Calculated properties

formula & space group & system & theory & result \\
\hline
cubic DyNiBi & F-43m & - & r2SCAN meta-GGA & mean vibrational wavenumber of the Dy sublattice 112 cm⁻¹; mean vibrational wavenumber of the Ni sublattice 153 cm⁻¹; mean vibrational wavenumber of the Bi sublattice 101 cm⁻¹ \\
tetragonal AgAl5Te8 & P-42m & at T = 600 K & r2SCAN+rVV10 & median heat-carrier MFP 13 nm; median vg of heat-carrying phonons 1.5 km/s; median relaxation time of heat-carrying phonons 9.0 ps \\
monoclinic CuAs2O6 & C2/m & at T = 600 K & r2SCAN meta-GGA & κ_lat 7.1 W/m-K; lattice thermal conductivity κ_pure of isotopically pure material 7.1 W/m-K; lattice thermal conductivity including grain-boundary scattering (100 nm grains) 5.6 W/m-K; lattice thermal diffusivity 1.9 mm²/s; constant-volume heat capacity 3.75 MJ/(m³ K); heat-capacity-weighted anharmonic linewidth (% of frequency) 2.6 \\
Pt5InSi & P4/mmm & - & r2SCAN meta-GGA & per cent change in a-axis length for a unit-cell volume change of 1 per cent 0.31; linear strain along c (%) per 1% increase in volume 0.37 \\
orthorhombic Ba2MgZrSe5 & Cmc2_1 & - & r2SCAN+rVV10 & square root of the a-axis mean-square displacement of Ba at 298 K 0.095 Å; Ba rms displacement from equilibrium along b, ⟨u_b²⟩^(1/2), at 298 K 0.113 Å; root mean square atomic displacement (Ba, ∥ c, 298 K) 0.124 Å; square root of the a-axis mean-square displacement of Mg at 298 K 0.108 Å; Mg rms displacement from equilibrium along b, ⟨u_b²⟩^(1/2), at 298 K 0.138 Å; root mean square atomic displacement (Mg, ∥ c, 298 K) 0.121 Å \\
rhombohedral TlHoTe2 & R-3m & at T = 300 K & r2SCAN+rVV10 & lattice thermal conductivity along the a axis within a single 100 nm grain 1.1 W/m-K; phonon thermal conductivity in the b direction inside one 100 nm grain 1.1 W/m-K; lattice thermal conductivity along the c axis within a single 100 nm grain 0.78 W/m-K \\
orthorhombic LiInGeO4 & Pnma & at T = 300 K & r2SCAN meta-GGA & κL along a 2.5 W/m-K; b-direction phonon thermal conductivity kph 3.8 W/m-K; lattice thermal conductivity along the c axis 3.4 W/m-K \\
hexagonal RbMnBr3 & P6_3cm & - & r2SCAN+U+rVV10 and HSE06 & electronic dielectric constant 3.17; ionic contribution to the dielectric constant 5.29; RI 1.78; birefringence 0.057; normal-incidence reflectance below the band gap 0.079; electronic polarizability 15.4 Å³ per formula unit \\